Simulation summary

| compound | space group | method | result |
|---|---|---|---|
| Ba2In2Te3 | R-3m | hybrid DFT (HSE06) | theoretical least direct gap 1.70 eV; theoretical band gap with spin-orbit coupling 1.18 eV |
| calcium yttrium titanium oxide (Ca3Y2Ti3O12) | Ia-3d, no. 230 | hybrid DFT (HSE06) | theoretical least direct gap 5.67 eV |
| MgHf7O6N6 | Pa-3, no. 205 | hybrid DFT (HSE06) | theoretical least direct gap 3.23 eV |
| indium(III) molybdate | Pbcn, no. 60 | hybrid DFT (HSE06) | theoretical least direct gap 5.66 eV; theoretical band gap with spin-orbit coupling 5.62 eV; density 3.68 g/cm³; energy above competing phases -87 meV/atom |